First-principles data

LaPd8 (space group I4/mmm) by DFT-r2SCAN => σ_abs/V for a small spherical nanoparticle in water at λ = 400–700 nm 19 μm²/μm³, σ_abs/V for a small spherical nanoparticle in water at λ = 700–1350 nm 4.8 μm²/μm³
DyCu2Ge2 (space group I4/mmm) by DFT-r2SCAN => σ_abs/V for a small spherical nanoparticle in water at λ = 400–700 nm 16 μm²/μm³, σ_abs/V for a small spherical nanoparticle in water at λ = 700–1350 nm 5.5 μm²/μm³
Y3ZnAl2 (space group P-3m1) by DFT-r2SCAN => σ_abs/V for a small spherical nanoparticle in water at λ = 400–700 nm 13 μm²/μm³, σ_abs/V for a small spherical nanoparticle in water at λ = 700–1350 nm 2.9 μm²/μm³
CaIrCuSi2 (space group I-4m2) by DFT-r2SCAN => σ_abs/V for a small spherical nanoparticle in water at λ = 400–700 nm 29 μm²/μm³, σ_abs/V for a small spherical nanoparticle in water at λ = 700–1350 nm 4.9 μm²/μm³
Y3Mg3Cu2Au (space group P-62m) by DFT-r2SCAN => σ_abs/V for a small spherical nanoparticle in water at λ = 400–700 nm 24 μm²/μm³, σ_abs/V for a small spherical nanoparticle in water at λ = 700–1350 nm 5.7 μm²/μm³
Rh3PdGe4 (space group Pm) by DFT-r2SCAN => σ_abs/V for a small spherical nanoparticle in water at λ = 400–700 nm 11 μm²/μm³, σ_abs/V for a small spherical nanoparticle in water at λ = 700–1350 nm 4.0 μm²/μm³
Ca4Sn2N (space group I41/amd) by DFT-r2SCAN => σ_abs/V for a small spherical nanoparticle in water at λ = 400–700 nm 15 μm²/μm³, σ_abs/V for a small spherical nanoparticle in water at λ = 700–1350 nm 6.7 μm²/μm³
Ba3Ga2GeSi (space group Imm2) by DFT-r2SCAN => σ_abs/V for a small spherical nanoparticle in water at λ = 400–700 nm 13 μm²/μm³, σ_abs/V for a small spherical nanoparticle in water at λ = 700–1350 nm 4.6 μm²/μm³